Calculated properties

Compound & System & Theory & Remark & Result \\
\hline
4H-SiC (P63mc) doped with vanadium to 1.3×10²¹ cm⁻³ (2.78% of the carbon sites) & periodic array of neutral dopants, site beside 4 Si (hexagonal), at the undoped r2SCAN lattice, site symmetry m, no spin-orbit coupling & HSE06 on r2SCAN geometries & not checked against measurements; another form is close in energy, and other methods may prefer it & calculated mean position of the second-lowest minority-spin-channel impurity band within the gap with respect to the valence-band top 1.00 eV; calculated minimum of the second-lowest minority-spin dopant-induced band in the gap relative to the valence band maximum 0.79 eV; calculated top of the second-lowest minority-spin impurity band in the gap above the valence band edge 1.25 eV; occupation of the second minority-spin in-gap impurity band counted up from the lowest 100 %; V weight of the second-lowest minority-spin in-gap impurity band 45 %; contribution of the neighbors of V to the second-lowest minority-spin impurity band in the gap 22 % \\
bulk GaN (P63mc) in which tin occupies 2.78% of the nitrogen positions (impurity density 1.2×10²¹ cm⁻³) & periodic array of neutral dopants, at the undoped r2SCAN lattice, no spin-orbit coupling & TASK on r2SCAN geometries & not checked against measurements & calculated mean position of the second-lowest minority-spin-channel impurity band within the gap with respect to the valence-band top 1.78 eV; calculated minimum of the second-lowest minority-spin dopant-induced band in the gap relative to the valence band maximum 1.49 eV; calculated top of the second-lowest minority-spin impurity band in the gap above the valence band edge 2.35 eV; occupation of the second minority-spin in-gap impurity band counted up from the lowest 86 %; Sn weight of the second-lowest minority-spin in-gap impurity band 36 %; contribution of the neighbors of Sn to the second-lowest minority-spin impurity band in the gap 26 % \\